Computed values

Compound & Space group & Functional & in-plane electron mass [mₑ] & Conduction-band density-of-states effective mass [mₑ] & Effective density of states for electrons at room temperature [per cm³] & Energy difference from the first conduction band to the next with the same spin [eV] & Spin splitting between the conduction band edges [eV] & Hole mass [mₑ] \\
\hline
monoclinic Li1 P2 Se6 V1 & C2, no. 5 & r2SCAN+rVV10 & 4.2 & 3.3 & 1.5e+20 & 1.18 & 0.99 & 1.6 \\